Calculated properties

With RPBE//r2SCAN+rVV10, we obtain for the reaction O-H* + SiH2(NHtBu)2 → O-SiH2(NHtBu)* + tBuNH2 (first ligand exchange) on amorphous SiO2 surface with an OH density of 4.1 nm⁻² (1.45 nm² surface cell) (remark: not checked against measurements; one patch of a glass that a learned potential made) an adsorption energy before reaction (negative if bound) of 0.27 eV, a reaction energy (from the separated reactants to the separated products) of -0.69 eV, a reaction energy (from the separated reactants to the separated products, at the best site found) of -0.79 eV, a reaction energy (from the separated reactants to the adsorbed products, before desorption) of -0.30 eV and a desorption energy of the gaseous product of -0.38 eV.
Calculations on the reaction H(g) + Cl* → HCl(g) (abstraction by a radical) at a surface Si atom on chlorine-passivated silicon (110) surface (1.25 nm² surface cell) with HSE06-D3(BJ)//r2SCAN+rVV10 (remark: not checked against measurements; includes the strain of a crowded layer) yield an adsorption energy before reaction (negative if bound) of -0.01 eV, a reaction energy (from the separated reactants to the separated products) of -0.85 eV, a reaction energy (from the separated reactants to the adsorbed products, before desorption) of -1.10 eV and a desorption energy of the gaseous product of 0.24 eV.
With rev-vdW-DF2//r2SCAN+rVV10, we obtain for the reaction O-H* + SiMe3(NMe2) → O-SiMe3* + HNMe2 (first ligand exchange) on Ge(100)-(2×1), with one OH and one H on each dimer, and every OH on the same side of the row (1.28 nm² cell) (remark: not checked against measurements) an adsorption energy before reaction (negative if bound) of -0.82 eV, a reaction energy (from the separated reactants to the separated products) of -0.86 eV, a reaction energy (from the separated reactants to the adsorbed products, before desorption) of -1.16 eV and a desorption energy of the gaseous product of 0.30 eV.
With HSE06-D3(BJ)//r2SCAN+rVV10, we obtain for the etch step (*Ge)2(*SiH)GeH + Cl2(g) → (*Ge)(*SiH)GeHCl + *GeCl (Cl2 breaking the Ge-Ge back bond) on H-terminated Si0.5Ge0.5(100)-(2×1) surface with one H per dimer atom (1.22 nm² surface cell) (remark: not checked against measurements; one random arrangement of the alloy) an adsorption energy before reaction (negative if bound) of -0.30 eV and a reaction energy (from the separated reactants to the product) of -1.79 eV.
With HSE06-D3(BJ)//r2SCAN+rVV10, we obtain for the reaction O-Hf(NEtMe)3* + O3 → O-Hf(NEtMe)2(NMeCHMe-OOOH)* (oxidant's insertion; following O-H* + Hf(NEtMe)4 → O-Hf(NEtMe)3* + HNEtMe; the grafted Hf is bonded to two O of the surface) on hydroxylated monoclinic HfO2(-111) with 2.3 terminal and 2.3 bridging OH/nm² (1.31 nm² surface cell) (remark: not checked against measurements; an electron probably moves on adsorption; its electronic state is in doubt; other bonds change too; the surface has already gained unpaired spins) an adsorption energy before reaction (negative if bound) of -1.33 eV.
With r2SCAN+rVV10, we obtain for the reaction SiHCl3(g) → SiCl3* + H* (dissociative adsorption; SiCl3 goes to the C atom and H to the Si atom) at an atom of a step's edge and the lower terrace's nearest (bare Si and bare C) on H-covered 4H-SiC(000-1) with bilayer steps, apart from the reacting sites (2.62 nm² surface cell) (remark: not checked against measurements) an adsorption energy before reaction (negative if bound) of -0.44 eV, a reaction energy (from the separated reactants to the product) of -1.95 eV and a reaction energy (from the separated reactants to the product, at the best site found) of -3.47 eV.
Calculations on the reaction Mg(C5H5)2(g) + NH2* → NH(MgC5H5)* + C5H6(g) (exchange with a surface group; the two bonds swap partners) at a surface Al atom on (0001) surface of AlN, hydrogen-terminated away from the reaction site (three-quarters of the surface atoms H-terminated, an adjacent Al among them, A = 1.00 nm² per cell) with RPBE//r2SCAN+rVV10 (remark: not checked against measurements; the surface rearranged as it relaxed) yield an adsorption energy before reaction (negative if bound) of 0.04 eV, a reaction energy (from the separated reactants to the separated products) of 0.12 eV, a reaction energy (from the separated reactants to the adsorbed products, before desorption) of 0.41 eV and a desorption energy of the gaseous product of -0.29 eV.
Calculations on the etch step (*N)2SiF2 + H2O(g) → (*N)SiF2(OH) + *NH (H2O breaking the Si-N back bond; once the site has reacted with 1 HF) on amorphous Si3N4 slab bearing 4.3 NH2 and 4.3 NH per square nanometer of surface (Si site with initial bond lengths Si-F 1.59, 1.61 Å and Si-N 1.73, 1.75 Å, breaking the 1.73 Å bond, 1.16 nm² cell) with HSE06-D3(BJ)//r2SCAN+rVV10 (remark: not checked against measurements; one patch of a glass that a learned potential made; one site of one small amorphous model; the surface is metastable, as it has a lower form) yield an adsorption energy before reaction (negative if bound) of -0.49 eV and a reaction energy (from the separated reactants to the product, at the best site found) of -1.04 eV.